low-density non-crystalline InGaZnO$_4$ (mass density 5.53 g/cm³), Ga atom (bonded to 5 O; 3.52 Å from the defect) at an O vacancy holding two H (charge 0; as two H on metals; the missing O was bonded to 1 Ga and 2 Zn; nearest metals Zn at 1.7 Å, Ga at 2.2 Å, Zn at 2.6 Å, Zn at 3.3 Å and Ga at 3.7 Å) by r²SCAN (remark: not checked against measurements; a learned potential made the glass; includes a lasting rearrangement of the glass; with the core hole its sign may differ) → Ga 1s BE shift (initial state only) vs. mean Ga BE of the defect-free film -0.31 eV, initial-state contribution to the Ga 1s binding energy shift, referenced to the same atom with no defect present -0.09 eV